At the r2SCAN meta-GGA level, monoclinic Y₆Ge₂C in P2₁/c shows an average QTAIM atomic volume of Y of 21.8 Å³, an average QTAIM atomic volume of Ge of 38.2 Å³ and an average QTAIM atomic volume of C of 20.9 Å³.
According to r2SCAN meta-GGA, cubic cesium rubidium thallium fluoride Cs₂RbTlF₆ in Fm3̄m has a Tl 6p PDOS per atom integrated over occupied states of 0.6, a DOS-weighted average of E − E_VBM over occupied Tl 6p states of -2.26 eV, a F 2p PDOS per atom integrated over occupied states of 5.7 and a DOS-weighted average of E − E_VBM over occupied F 2p states of -1.14 eV.
According to r2SCAN+rVV10, monoclinic La₆Ge₂SbTe₃ in C2/m has a theoretical E_gap with SO coupling of 0.00 eV.
According to r2SCAN meta-GGA, monoclinic Ca-In-Sn compound Ca₂In₄Sn₃ in C2/m has a L* (CIELAB colour) of 90, a CIELAB red-green coordinate a* of 0.00, a yellowness (b*) of 1 and a CIE 1976 a,b chroma of 1.